| compound | system | method | remark | shortest bond from adsorbate O to surface Al [Å] | largest change in O-H bond length on adsorption [Å] |
|---|---|---|---|---|---|
| OH adsorbed on amorphous Al2O3 with 7.2 OH per nm² | intact molecule, surface coverage 0.90 nm^-2 | r2SCAN+rVV10 | one small patch, and a learned potential made the glass; the surface is metastable, as it has a lower form; at best metastable, as a reacted form is lower in r2SCAN+rVV10 | 1.88 | -0.005 |